- MoS2 (P6_3/mmc): r²SCAN+rVV10 mean Bader charge (Mo) 1.31 e, mean Bader charge (S) -0.66 e
- BeSnN2 (Pna2_1): r²SCAN mean Bader charge (Be) 1.73 e, mean Bader charge (Sn) 1.99 e, mean Bader charge (N) -1.86 e
- Mn6OF11 (Cm): r²SCAN+U mean Bader charge (Mn) 1.70 e, mean Bader charge (O) -1.20 e, mean Bader charge (F) -0.82 e
- ScMo3B4 (Amm2): r²SCAN mean Bader charge (Sc) 1.48 e, mean Bader charge (Mo) 0.63 e, mean Bader charge (B) -0.84 e